Simulation summary

[r²SCAN+rVV10] AlB2N3 (space group P63mc), Zn substituting for Al, 25% Zn: calculated widest gap near the Fermi level = 3.182 eV, calculated gap between filled and empty levels = 0.000 eV
[EAM (force field)] intermetallic Pd8NiPt3 (space group P1): elastic Debye temperature = 275.4 K
[PET-MAD-S 1.6 (machine-learned potential)] iridium rhodium zinc silicide (IrRhZnSi) (space group F-43m): formation energy = -0.63 eV/atom
[TASK] indium manganese iodide (InMnI3), thin (110)-oriented layer, about 8 Å thick (on the ordered crystal's own axes), with Br for the outermost I: largest spin moment on one atom = 4.527 μB
[r2SCAN] MoRuGe4 (space group P21/m): density of states within about 0.4 eV of the Fermi level = 0.380 states/eV per atom
[PBEsol] lanthanum ruthenium cobalt boride (LaRuCoB2) (space group I-4m2): elastic constant C33 = 179.3 GPa, elastic constant C44 = 42.70 GPa, Poisson's ratio (Hill average) = 0.277, longitudinal speed of sound in a polycrystal = 5.481 km/s, transverse speed of sound in a polycrystal = 3.044 km/s, elastic Debye temperature = 417.3 K
[r2SCAN] hafnium titanium oxide (HfTi2O), thin (100)-oriented layer, about 9 Å thick (on the ordered crystal's own axes): calculated band gap = 0.00 eV
[LDA] titanium vanadium nitride (TiVN) (space group P3m1), neutral nitrogen vacancy defect, 27-atom cell: density of states within about 0.4 eV of the Fermi level = 0.689 states/eV per atom
[BLYP] Br1 Cl1 Pb1(110) surface (space group Pnma), 3.9 Å film (remark: doubtful: it includes the strain energy of another functional's geometry): surface energy = -0.01 J/m2
[r2SCAN] alpha-Zn3P2 (space group P42/nmc), Ti substituting for Zn (site 1 of 3), 1 in 24: substitution energy = -0.14 eV
[PBEsol] Co2NiB (space group I-4), (110) surface, 11.8 Å film (remark: doubtful: the cells may differ in a second way, such as a distortion that only some of them made, so their differences needn't come from the stated change): net magnetic moment = 0.63 μB/atom
[r2SCAN] cadmium aluminum tin oxide (CdAl2SnO6) (space group R3), neutral cadmium vacancy defect, 40-atom cell: net spin moment of the cell = 2 μB, largest spin moment on one atom = 0.371 μB
[LDA] LiCu3TiTe4 (space group P-43m), Cd substituting for Li, 1 in 4: net spin moment of the cell = 0.981 μB, largest spin moment on one atom = 0.160 μB
[SOGGA] sodium lithium rhodium sulfide (Na2LiRh3S6) (space group R-3): formation energy = -0.81 eV/atom
[LDA] intermetallic TaAg5Pt3 (space group Imm2): density of states within about 0.4 eV of the Fermi level = 0.482 states/eV per atom
[GFN1-xTB (tight binding)] 4H-NbSe2 (space group P-6m2), Zr substituting for Nb (site 3 of 3), 1 in 12: density of states within about 0.4 eV of the Fermi level = 1.026 states/eV per atom
[PBEsol] calcium palladium hydride (Ca2PdH4) (space group I4/mmm): lowest optical phonon at the zone centre (negative if imaginary) = 127.6 cm⁻¹
[r2SCAN] Nb5MoSn2 (space group P-4m2), neutral Nb vacancy (site 1 of 2), 32-atom cell, from the pure elements: formation energy = 2.77 eV
[HSE06] intermetallic Sr2Sn(001) surface (space group Pnma), 20.0 Å film: calculated smallest direct gap = 0.405 eV
[r2SCAN] cesium iron sulfide (CsFe2S3) (space group C2/m), neutral sulfur vacancy defect (6-fold site), 24-atom cell, from the pure elements (remark: doubtful: it includes the strain energy of another functional's geometry): formation energy = 2.41 eV
[BLYP] lithium platinum oxide (Li8PtO6) (space group R-3), substitutional nitrogen impurity at the oxygen site, 16.7% N (remark: doubtful): calculated widest gap near the Fermi level = 1.651 eV
[r²SCAN+SOC] CuSbTe (space group P213), I substituting for Te, 1 in 8: density of states within about 0.4 eV of the Fermi level = 0.526 states/eV per atom
[PET-MAD-S 1.6 (machine-learned potential)] titanium niobium antimonide (TiNbSb) (space group I4mm): volume = 18.5 Å³/atom
[r2SCAN] iron tungsten boride (FeW7B4) (space group Amm2), far pair: shortest distance between the two Fe atoms = 4.693 Å